Computed values

At the ωB97M-V//ωB97X-D3(BJ) level, the gas-phase dissociation BBr3(NCMe)⁻ → BBr2(NCMe) + Br⁻ (NCMe: acetonitrile) (remark: not checked against measurements) shows an energy change on dissociation at 0 K of 1.12 eV.
At the ωB97M-V//ωB97X-D3(BJ) level, the gas-phase dissociation OsO4⁻ → OsO3⁻ + O (remark: not checked against measurements; unsure, as CCSD(T) disagrees) shows an energy change on dissociation at 0 K of 4.01 eV.
At the ωB97M-V//ωB97X-D3(BJ) level, the reaction SnHBr⁺(g) → SnBr(g) + H⁺(g) (remark: not checked against measurements) shows an energy change on dissociation at 0 K of 7.01 eV.
At the ωB97M-V//ωB97X-D3(BJ) level, loss of PF3 from gas-phase Fe(PF3)2⁺ to form Fe(PF3)⁺ (remark: not checked against measurements) shows an energy change on dissociation at 0 K of 1.23 eV.
According to ωB97M-V//ωB97X-D3(BJ), the gas-phase dissociation IrMe3⁺ → IrMe2 + CH3⁺ (remark: not checked against measurements) has an energy change on dissociation at 0 K of 4.82 eV.
According to ωB97M-V//ωB97X-D3(BJ), bond cleavage in gaseous CBr2I⁻ yielding CBrI⁻ and a neutral Br atom (remark: not checked against measurements) has an energy change on dissociation at 0 K of 2.61 eV.
According to ωB97M-V//ωB97X-D3(BJ), the gas-phase dissociation CoMe⁺ → Co⁺ + CH3 (remark: not checked against measurements; the double hybrid and the other functionals disagree) has an energy change on dissociation at 0 K of 2.24 eV.
According to ωB97M-V//ωB97X-D3(BJ), the gas-phase dissociation GaMe3(C2H4)⁻ → GaMe2(C2H4)⁻ + CH3 (remark: not checked against measurements) has an energy change on dissociation at 0 K of 2.04 eV.
At the ωB97M-V//ωB97X-D3(BJ) level, the reaction VOBr3⁺(g) → VBr3(g) + O⁺(g) (remark: not checked against measurements; unsure, as CCSD(T) disagrees; the double hybrid and the other functionals disagree) shows an energy change on dissociation at 0 K of 8.32 eV.
At the ωB97M-V//ωB97X-D3(BJ) level, the reaction PdOF⁺(g) → PdO(g) + F⁺(g) (remark: not checked against measurements) shows an energy change on dissociation at 0 K of 9.99 eV.
At the ωB97M-V//ωB97X-D3(BJ) level, the gas-phase dissociation Mo(MeCp)(CO)(NO)⁺ → Mo(MeCp)(NO)⁺ + CO (remark: not checked against measurements; the double hybrid and the other functionals disagree; spin-contaminated) shows an energy change on dissociation at 0 K of 1.28 eV.
At the ωB97M-V//ωB97X-D3(BJ) level, the decomposition of gaseous TiF4(PH3)⁻ (loosely associated fragments) into neutral TiF3(PH3) and the F⁻ anion (remark: not checked against measurements) shows an energy change on dissociation at 0 K of 3.74 eV.
At the ωB97M-V//ωB97X-D3(BJ) level, the gas-phase dissociation Al(MeCp)⁺ → Al⁺ + MeCp (remark: not checked against measurements) shows an energy change on dissociation at 0 K of 2.11 eV.
According to ωB97M-V//ωB97X-D3(BJ), the gas-phase dissociation AlH2(NEtMe)⁻ → AlH2⁻ + NEtMe (remark: not checked against measurements; the ion is at best metastable) has an energy change on dissociation at 0 K of 2.82 eV.
According to ωB97M-V//ωB97X-D3(BJ), the gas-phase reaction Ta(O)H⁻ → TaH + O⁻ (remark: not checked against measurements; includes a large, rough spin-orbit shift; a ground state's spin is unsure) has an energy change on dissociation at 0 K of 7.70 eV.
At the ωB97M-V//ωB97X-D3(BJ) level, the gas-phase dissociation MoMeCl4⁻ → MoMeCl3 + Cl⁻ (remark: not checked against measurements) shows an energy change on dissociation at 0 K of 2.29 eV.